| Formula | Space group | Theory | Remark | Result |
|---|---|---|---|---|
| tetragonal LaMnNiP2 | I-4m2, #119 | DFT-r2SCAN | - | mean Mn spin magnetic moment including the spin polarization it induces 3.96 Bohr magnetons |
| triclinic KFeH4P4O14 | P-1, #2 | r2SCAN+U+rVV10 | - | mean Fe spin magnetic moment including the spin polarization it induces 5 Bohr magnetons |
| orthorhombic BaLa2VN4 | Cmcm, #63 | DFT-r2SCAN | - | mean V spin magnetic moment including the spin polarization it induces 0.41 Bohr magnetons |
| monoclinic Pd2HfF8 | C2/m, #12 | DFT-r2SCAN | - | mean Pd spin magnetic moment including the spin polarization it induces 2 Bohr magnetons |
| BaSnVF6 | P1 | r2SCAN+U | - | mean V spin magnetic moment including the spin polarization it induces 3 Bohr magnetons |
| orthorhombic VSnSb | Fmmm, #69 | DFT-r2SCAN | With all its spins parallel, the crystal lies 156 meV per spin above this order in r2SCAN, which is far less than in the model. So its spins don't follow the model, and none of these values can be relied on | mean V spin magnetic moment including the spin polarization it induces 1.69 Bohr magnetons |
| tetragonal BiNiPtO6 | P42nm, #102 | r2SCAN+U | - | mean Ni spin magnetic moment including the spin polarization it induces 2.6 Bohr magnetons; mean Pt spin magnetic moment including the spin polarization it induces 0.40 Bohr magnetons |
| CoCuSb | P4/nmm | DFT-r2SCAN | - | mean Co spin magnetic moment including the spin polarization it induces 1.39 Bohr magnetons |
| CoOs(NH3)6(SCN)6 | P-1 | r2SCAN+rVV10 | - | mean Os spin magnetic moment including the spin polarization it induces 1 Bohr magnetons |
| triclinic C8H14CoO12 | P-1, #2 | r2SCAN+U+rVV10 | - | mean Co spin magnetic moment including the spin polarization it induces 3 Bohr magnetons |
| tetragonal Ag2MnCl4 | I-42m, #121 | r2SCAN+U+rVV10 | - | mean Mn spin magnetic moment including the spin polarization it induces 5 Bohr magnetons |
| PbBiFeTiO6 | Imm2 | r2SCAN+U | - | mean Fe spin magnetic moment including the spin polarization it induces 5 Bohr magnetons |
| monoclinic copper niobate | C2/m, #12 | r2SCAN+U | - | mean Cu spin magnetic moment including the spin polarization it induces 1 Bohr magnetons |
| gadolinium zirconate pyrochlore | - | DFT-r2SCAN | - | mean Gd spin magnetic moment including the spin polarization it induces 7 Bohr magnetons |
| tetragonal K2TcBrCl5 | I4mm, #107 | r2SCAN+rVV10 | - | mean Tc spin magnetic moment including the spin polarization it induces 3 Bohr magnetons |
| cubic Sr2CrSbO6 | Fm-3m, #225 | r2SCAN+U | - | mean Cr spin magnetic moment including the spin polarization it induces 3 Bohr magnetons |
| monoclinic CdIrCl6 | C2, #5 | DFT-r2SCAN | - | mean Ir spin magnetic moment including the spin polarization it induces 0.99 Bohr magnetons |
| Ra2CuSi2O7 | P-421m | r2SCAN+U | - | mean Cu spin magnetic moment including the spin polarization it induces 1 Bohr magnetons |
| hexagonal EuYSi4N7 | P63mc, #186 | r2SCAN+U | - | mean Eu spin magnetic moment including the spin polarization it induces 7 Bohr magnetons |
| monoclinic Pb2MnAlO2(BO3)2 | P21/c, #14 | r2SCAN+U | - | mean Mn spin magnetic moment including the spin polarization it induces 4 Bohr magnetons |
| Na2IrTeO6 | R3 | DFT-r2SCAN | - | mean Ir spin magnetic moment including the spin polarization it induces 0.99 Bohr magnetons |
| monoclinic C7H7MnN7O | Cc, #9 | r2SCAN+rVV10 | - | mean Mn spin magnetic moment including the spin polarization it induces 5 Bohr magnetons |
| triclinic C26H24Br2CoN4O8 | P-1, #2 | r2SCAN+rVV10 | - | mean Co spin magnetic moment including the spin polarization it induces 3 Bohr magnetons |
| cubic Sc6CBi2 | Fm-3m, #225 | DFT-r2SCAN | - | mean Sc spin magnetic moment including the spin polarization it induces 0.73 Bohr magnetons |